amorphous Ga-Zn mixed oxide with a molar Ga-to-Zn ratio of 1:5, O atom (bonded to 1 Ga and 2 Zn; 1.65 Å from the defect) at interstitial H (charge -1; as a hydroxyl; nearest metals Zn at 2.3 Å, Zn at 2.4 Å, Zn at 2.5 Å, Ga at 2.5 Å and Zn at 2.7 Å) by LAK on r²SCAN geometries (remark: such values missed their lab check; a learned potential made the glass; metals trap two of the electrons, and in HSE06 such forms are almost never as stable as charge +1; includes a lasting rearrangement of the glass) -> quadrupole coupling C_Q of ¹⁷O 3.85 MHz
amorphous In-Zn mixed oxide with a molar In-to-Zn ratio of 1:2, O atom (bonded to 1 In and 3 Zn at 1.93 to 2.15 Å), pristine structure from quench run 7 by HSE06 on r²SCAN geometries (remark: such values missed their lab check; a learned potential made the glass) -> quadrupole coupling C_Q of ¹⁷O 2.36 MHz
amorphous In-Zn oxide (In:Zn = 5:1), O atom (bonded to 4 In at 2.19 to 2.25 Å), defect-free, quenched sample 7 by HSE06 on r²SCAN geometries (remark: such values missed their lab check; a learned potential made the glass) -> quadrupole coupling C_Q of ¹⁷O 1.82 MHz
amorphous indium gallium zinc oxide with an atomic ratio of In:Ga:Zn = 1:2:1, O atom (bonded to 1 In and 2 Ga; to 1 In, 2 Ga and 1 Zn without the defect; 3.48 Å from the defect) at interstitial H (charge -1; as a hydroxyl; nearest metals Zn at 2.2 Å, Ga at 2.2 Å, In at 2.7 Å, Zn at 2.8 Å and Ga at 3.1 Å) by LAK on r²SCAN geometries (remark: such values missed their lab check; a learned potential made the glass; metals trap two of the electrons, and in HSE06 such forms are almost never as stable as charge +1) -> quadrupole coupling C_Q of ¹⁷O 5.22 MHz
amorphous In-Zn mixed oxide with a molar In-to-Zn ratio of 1:5, O atom (bonded to 4 Zn at 1.93 to 2.49 Å), pristine structure from quench run 3 by HSE06 on r²SCAN geometries (remark: such values missed their lab check; a learned potential made the glass) -> quadrupole coupling C_Q of ¹⁷O 3.52 MHz
amorphous indium gallium zinc oxide with an atomic ratio of In:Ga:Zn = 5:1:6, O atom (bonded to 1 In, 1 Ga and 2 Zn; to 1 In and 3 Zn without the defect; 2.64 Å from the defect) at an O vacancy holding one H (charge -1; as H on metal; the missing O was bonded to 1 In, 1 Ga and 2 Zn; nearest metals Ga at 1.5 Å, Zn at 1.9 Å, In at 2.0 Å, Zn at 2.7 Å and Zn at 2.8 Å) by r2SCAN (remark: such values missed their lab check; a learned potential made the glass; it may ionize in a larger cell; metals trap two of the electrons, and in HSE06 such forms are almost never as stable as charge +1) -> quadrupole coupling C_Q of ¹⁷O -2.07 MHz, field-gradient asymmetry η 0.50
amorphous In-Ga oxide (In:Ga = 1:2), O atom (bonded to 2 In and 2 Ga; 2.46 Å from the defect) at an O vacancy holding one H (charge -1; as H on metal; the missing O was bonded to 1 In and 2 Ga; nearest metals Ga at 1.6 Å, In at 1.7 Å, Ga at 2.1 Å, Ga at 3.2 Å and Ga at 3.8 Å) by r2SCAN (remark: such values missed their lab check; a learned potential made the glass; metals trap two of the electrons, and in HSE06 such forms are almost never as stable as charge +1) -> quadrupole coupling C_Q of ¹⁷O -2.66 MHz, field-gradient asymmetry η 0.61
amorphous indium gallium zinc oxide with an atomic ratio of In:Ga:Zn = 3:2:1, O atom (bonded to 2 In, 1 Ga and 1 Zn; to 2 In and 1 Ga without the defect; 2.51 Å from the defect) at interstitial H (charge -1; as H on metal; nearest metals In at 1.9 Å, In at 1.9 Å, Zn at 2.3 Å, In at 2.7 Å and Ga at 3.3 Å) by LAK on r²SCAN geometries (remark: such values missed their lab check; a learned potential made the glass; usually not the lowest form at this charge) -> quadrupole coupling C_Q of ¹⁷O -1.45 MHz
amorphous Ga-Zn oxide (Ga:Zn = 5:1), O atom (bonded to 3 Ga; 3.30 Å from the defect) at an O vacancy (charge +2; the missing O was bonded to 3 Ga; nearest metals Ga at 1.8 Å, Ga at 2.0 Å, Ga at 2.4 Å, Ga at 3.2 Å and Ga at 3.2 Å) by LAK on r²SCAN geometries (remark: such values missed their lab check; a learned potential made the glass) -> quadrupole coupling C_Q of ¹⁷O 5.30 MHz
amorphous In-Ga-Zn oxide (In:Ga:Zn = 3:1:1), O atom (bonded to 1 In and 2 Ga; 3.62 Å from the defect) at an O vacancy (charge +2; the missing O was bonded to 1 In, 1 Ga and 1 Zn; nearest metals In at 2.1 Å, Ga at 2.1 Å, Zn at 2.4 Å, In at 3.2 Å and Ga at 3.3 Å) by HSE06 on r²SCAN geometries (remark: such values missed their lab check; a learned potential made the glass) -> quadrupole coupling C_Q of ¹⁷O 5.46 MHz
amorphous indium gallium zinc oxide with an atomic ratio of In:Ga:Zn = 2:3:1, O atom (of a hydroxyl; neighbours Ga at 1.95 Å (which has 5 O), In at 2.18 Å (6 O), In at 2.51 Å (5 O); H at 0.982 Å; 0.98 Å from the defect) at interstitial H (charge -1; as a hydroxyl; nearest metals Ga at 2.5 Å, In at 2.6 Å, In at 2.7 Å, In at 3.0 Å and In at 3.2 Å) by LAK on r²SCAN geometries (remark: such values missed their lab check; a learned potential made the glass; it may ionize in a larger cell; metals trap two of the electrons, and in HSE06 such forms are almost never as stable as charge +1; the sign means little, as η is near 1) -> quadrupole coupling C_Q of ¹⁷O -5.99 MHz, field-gradient asymmetry η 0.96
amorphous Ga-Zn mixed oxide with a molar Ga-to-Zn ratio of 1:2, O atom (of a hydroxyl; neighbours Ga at 2.04 Å (which has 5 O), Zn at 2.08 Å (4 O); H at 0.979 Å; 0.98 Å from the defect) at interstitial H (charge +1; as a hydroxyl; nearest metals Ga at 2.4 Å, Zn at 2.5 Å, Zn at 2.6 Å, Zn at 2.8 Å and Ga at 2.9 Å) by r2SCAN (remark: such values missed their lab check; a learned potential made the glass; includes a lasting rearrangement of the glass) -> quadrupole coupling C_Q of ¹⁷O -6.08 MHz, field-gradient asymmetry η 0.81
amorphous Ga-Zn mixed oxide with a molar Ga-to-Zn ratio of 2:1, O atom (bonded to 2 Ga and 2 Zn at 1.83 to 2.22 Å), pristine structure from quench run 3 by HSE06 on r²SCAN geometries (remark: such values missed their lab check; a learned potential made the glass; the sign means little, as η is near 1) -> quadrupole coupling C_Q of ¹⁷O -2.83 MHz
amorphous In-Ga mixed oxide with a molar In-to-Ga ratio of 2:1, O atom (bonded to 2 In and 1 Ga at 1.84 to 2.32 Å), pristine structure from quench run 5 by r2SCAN (remark: such values missed their lab check; a learned potential made the glass) -> quadrupole coupling C_Q of ¹⁷O 3.66 MHz, field-gradient asymmetry η 0.89
amorphous In-Ga-Zn oxide (In:Ga:Zn = 4:1:1), O atom (bonded to 4 In; 3.70 Å from the defect) at an O vacancy (charge +2; the missing O was bonded to 2 In and 1 Zn; nearest metals In at 2.3 Å, Zn at 2.4 Å, In at 2.6 Å, Zn at 2.9 Å and In at 3.1 Å) by HSE06 on r²SCAN geometries (remark: such values missed their lab check; a learned potential made the glass) -> quadrupole coupling C_Q of ¹⁷O -1.46 MHz
amorphous In2O3, O atom (bonded to 4 In; 3.92 Å from the defect) at an O vacancy holding one H (charge -1; as H on metal; the missing O was bonded to 4 In; nearest metals In at 1.9 Å, In at 2.2 Å, In at 2.4 Å, In at 2.4 Å and In at 3.4 Å) by LAK on r²SCAN geometries (remark: such values missed their lab check; a learned potential made the glass; it may ionize in a larger cell; metals trap two of the electrons, and in HSE06 such forms are almost never as stable as charge +1; includes a lasting rearrangement of the glass; the sign means little, as η is near 1) -> quadrupole coupling C_Q of ¹⁷O -2.49 MHz
amorphous In-Ga-Zn oxide (In:Ga:Zn = 10:1:1), O atom (bonded to 3 In and 1 Ga; 3.99 Å from the defect) at an O vacancy with one H 3.3 Å away (charge -1; as H on metal; the missing O was bonded to 2 Ga and 1 Zn; the metals nearest to the vacant site are Ga at 1.6 Å, In at 2.0 Å, Ga at 2.2 Å, Zn at 3.3 Å and In at 3.7 Å) by LAK on r²SCAN geometries (remark: such values missed their lab check; a learned potential made the glass; it may ionize in a larger cell; metals trap two of the electrons, and in HSE06 such forms are almost never as stable as charge +1; includes a lasting rearrangement of the glass; the sign means little, as η is near 1) -> quadrupole coupling C_Q of ¹⁷O 2.05 MHz
amorphous In-Ga mixed oxide with a molar In-to-Ga ratio of 1:1, O atom (of a hydroxyl; neighbours Ga at 1.87 Å (which has 4 O), In at 2.16 Å (5 O); H at 0.996 Å; 1.0 Å from the defect) at interstitial H (charge +1; as a hydroxyl; nearest metals Ga at 2.3 Å, Ga at 2.5 Å, In at 2.7 Å, In at 2.8 Å and Ga at 3.3 Å) by LAK on r²SCAN geometries (remark: such values missed their lab check; a learned potential made the glass; includes a lasting rearrangement of the glass) -> quadrupole coupling C_Q of ¹⁷O 6.03 MHz, field-gradient asymmetry η 0.41
amorphous indium gallium zinc oxide with an atomic ratio of In:Ga:Zn = 1:3:6, O atom (bonded to 2 Ga and 1 Zn; 3.29 Å from the defect) at interstitial H (charge -1; as H on metal; nearest metals Ga at 1.6 Å, Ga at 2.0 Å, Ga at 2.9 Å, In at 3.0 Å and Zn at 3.3 Å) by HSE06 on r²SCAN geometries (remark: such values missed their lab check; a learned potential made the glass; usually not the lowest form at this charge) -> quadrupole coupling C_Q of ¹⁷O 5.74 MHz
amorphous Ga-Zn mixed oxide with a molar Ga-to-Zn ratio of 1:1, O atom (bonded to 1 Ga and 3 Zn; 3.89 Å from the defect) at interstitial H (charge +1; as a hydroxyl; nearest metals Zn at 2.2 Å, Ga at 2.3 Å, Zn at 2.4 Å, Zn at 2.6 Å and Ga at 2.6 Å) by HSE06 on r²SCAN geometries (remark: such values missed their lab check; a learned potential made the glass) -> quadrupole coupling C_Q of ¹⁷O 3.02 MHz
amorphous indium gallium zinc oxide with an atomic ratio of In:Ga:Zn = 1:4:1, O atom (bonded to 1 In and 2 Ga; 3.27 Å from the defect) at an O vacancy (charge 0; the missing O was bonded to 1 In, 1 Ga and 2 Zn; nearest metals Zn at 1.7 Å, In at 1.7 Å, Zn at 1.8 Å, Ga at 2.4 Å and Ga at 3.6 Å) by LAK on r²SCAN geometries (remark: such values missed their lab check; a learned potential made the glass) -> quadrupole coupling C_Q of ¹⁷O 4.73 MHz
amorphous In-Ga oxide (In:Ga = 3:1), O atom (bonded to 4 In; 3.16 Å from the defect) at an O vacancy (charge 0; the missing O was bonded to 3 In and 1 Ga; nearest metals Ga at 1.6 Å, In at 2.0 Å, In at 2.3 Å, In at 2.7 Å and Ga at 3.4 Å) by HSE06 on r²SCAN geometries (remark: such values missed their lab check; a learned potential made the glass; it may ionize in a larger cell) -> quadrupole coupling C_Q of ¹⁷O -2.80 MHz
amorphous InGaZnO4 (cooled at 270 K/ps), O atom (bonded to 2 In, 1 Ga and 1 Zn; to 1 In, 1 Ga and 1 Zn without the defect; 3.84 Å from the defect) at interstitial H (charge -1; as a hydroxyl; nearest metals Zn at 2.3 Å, Zn at 2.4 Å, In at 3.0 Å, Ga at 3.0 Å and In at 3.0 Å) by LAK on r²SCAN geometries (remark: such values missed their lab check; a learned potential made the glass; metals trap two of the electrons, and in HSE06 such forms are almost never as stable as charge +1) -> quadrupole coupling C_Q of ¹⁷O 3.46 MHz
amorphous In-Ga oxide (In:Ga = 1:5), O atom (of a hydroxyl; neighbours Ga at 1.90 Å (which has 4 O), In at 2.27 Å (6 O), In at 2.35 Å (6 O); H at 0.972 Å; 0.97 Å from the defect) at interstitial H (charge +1; as a hydroxyl; nearest metals Ga at 2.3 Å, In at 2.6 Å, Ga at 2.7 Å, In at 2.9 Å and In at 2.9 Å) by HSE06 on r²SCAN geometries (remark: such values missed their lab check; a learned potential made the glass) -> quadrupole coupling C_Q of ¹⁷O -6.54 MHz, field-gradient asymmetry η 0.88